DFT results

Crystal; Method; Remark; Result
Fdd2 Sr3P4(110) on Fm-3m BaO(100); r²SCAN+rVV10 with HSE06 band edges; -; "hole barrier from Sr₃P₄ into BaO 1.45 eV; electron barrier from BaO into Sr₃P₄ -0.280 eV"
rhombohedral alumina(0001) covered by iron borate (0001); r²SCAN+rVV10 with HSE06 band edges; -; "hole barrier from FeBO₃ into Al₂O₃ -1.33 eV; electron barrier from Al₂O₃ into FeBO₃ -5.79 eV"
Pn-3m Cu2O(110) on Fm-3m SrF2(110); r²SCAN+rVV10 with HSE06 band edges; -; "hole barrier from Cu₂O into SrF₂ 5.20 eV; electron barrier from SrF₂ into Cu₂O -1.92 eV"
CaZn₂P₂(101̄1) covered by molybdenum trioxide (100); r²SCAN+rVV10 with HSE06 band edges; -; "hole barrier from MoO₃ into CaZn₂P₂ -3.05 eV; electron barrier from CaZn₂P₂ into MoO₃ -1.34 eV"
hexagonal molybdenum ditelluride (0001) covered by beryllium selenide (110), fit 2; r²SCAN+rVV10 with HSE06 band edges; -; "hole barrier from BeSe into MoTe₂ -1.23 eV; electron barrier from MoTe₂ into BeSe 0.901 eV"
R-3m Ba2PCl(10-14) on Pm-3m BaSnO3(100); r²SCAN+rVV10 with HSE06 band edges; -; "hole barrier from Ba₂PCl into BaSnO₃ 2.62 eV; electron barrier from BaSnO₃ into Ba₂PCl 1.85 eV"
F-43m InAs(110) on Pm-3m Ca3SnO(110); r²SCAN+rVV10 with HSE06 band edges; -; "hole barrier from InAs into Ca₃SnO -0.938 eV; electron barrier from Ca₃SnO into InAs -0.888 eV"
copper gallium diselenide (110) covered by magnesium ditelluride (110); r²SCAN+rVV10 with HSE06 band edges; -; "hole barrier from MgTe₂ into CuGaSe₂ 0.0343 eV; electron barrier from CuGaSe₂ into MgTe₂ 0.413 eV"
P21/c TaON(100) on Fm-3m MgS(100); r²SCAN+rVV10 with HSE06 band edges; -; "hole barrier from TaON into MgS -0.173 eV; electron barrier from MgS into TaON -0.931 eV"
KNdTe₂(0001) covered by lead telluride (111); r²SCAN+rVV10 with HSE06 band edges; 4f levels left out; "hole barrier from PbTe into KNdTe₂ 0.585 eV; electron barrier from KNdTe₂ into PbTe -0.619 eV"
molybdenum diselenide (0001) covered by aluminum antimonide (111)B; r²SCAN+rVV10 with HSE06 band edges; -; "hole barrier from AlSb into MoSe₂ 0.910 eV; electron barrier from MoSe₂ into AlSb 1.06 eV"
P-3m1 Cs2PtC2(10-10) on Fd-3m Ge(110); r²SCAN+rVV10 with HSE06 band edges; -; "hole barrier from Cs₂PtC₂ into Ge 0.124 eV; electron barrier from Ge into Cs₂PtC₂ 0.968 eV"